B3LYP-D4/C-PCM with no outer waters run on [In(H2O)6]3+ cation in aqueous media, octahedrally coordinated, singlet spin state finished: shortest In–OH2 bond length = 2.191 angstrom, largest In–Ow bond distance = 2.199 angstrom